Simulation summary

When the (100) surface of Co4Ni3 (Immm) (6.1 Å film) is calculated with vdW-DF2, the work function is 4.85 eV.